{"compound": "monoclinic HfO2", "space_group": "P21/c", "system": "W on Hf's site, net spin 0 μB at charge +2 and 1 μB at charge +1", "method": "HSE", "remark": "such values missed their lab check", "emission bandwidth at 0 K for electron capture by a center of charge +2 [eV]": 0.55}